First-principles data

According to DFT-r2SCAN, tetragonal Ba2YO3F [P4/nmm, tetragonal] has a calculated band gap of 3.87 eV.

At the DFT-r2SCAN level, monoclinic ordered NbAs0.25P0.75 [Cm, monoclinic] shows a calculated band gap of 0.00 eV.

According to HSE12, orthorhombic La2Ag4ZnIn3 [Amm2, orthorhombic] (+4.5% shear, axes [100] and [010]) has a calculated band gap of 0.00 eV.

According to PBE0, orthorhombic Al2Se3 [Imm2, orthorhombic] has a calculated band gap of 3.19 eV. Measurements on Al2Se3 (defect wurtzite, P63mc) find a band gap of 3.1 eV (300 K).